Simulation summary

HSE06-D3(BJ)//r²SCAN+rVV10 gives the etch step F(g) → F (on the site's neighbour Si), with the surface's Si-Si (the named bond) parted (the first reaction of F• near the Si-Si chain bond of (*Si)(*SiH)SiF2; once the site has reacted with 1 HF) on H-terminated Si(110) (one H per surface Si atom) (computational cell spanning 1.25 nm² in the surface plane) (remark: its k-points omit Γ, so the gap may be too wide) a computed gap of the thin slab with its surface states (before the step) of 2.49 eV, a highest occupied level of the slab (before the step, relative to vacuum) of -5.75 eV, a lowest unoccupied level of the slab (before the step, relative to vacuum) of -3.26 eV and a computed gap of the thin slab with its surface states (with the products adsorbed) of 1.29 eV.

HSE06-D3(BJ)//r²SCAN+rVV10 predicts that the reaction O-GaMe2* + glycol → O-GaMe(OCH2CH2OH)* + CH4 (co-reactant's ligand exchange; following O-H* + GaMe3 → O-GaMe2* + CH4; the grafted Ga is bonded to one O and one OH of the surface) on α-cristobalite SiO₂(101) surface with 4.9 single silanol groups/nm² (calculated in a cell of 1.63 square nanometers) has a computed gap of the thin slab with its surface states (before the step) of 6.05 eV, a highest occupied level of the slab (before the step, relative to vacuum) of -7.37 eV, a lowest unoccupied level of the slab (before the step, relative to vacuum) of -1.32 eV, a computed gap of the thin slab with its surface states (at the transition state) of 6.64 eV, a computed gap of the thin slab with its surface states (after the step, with any gaseous product gone) of 6.31 eV and a highest occupied level of the slab (after the step, with any gaseous product gone, relative to vacuum) of -7.50 eV.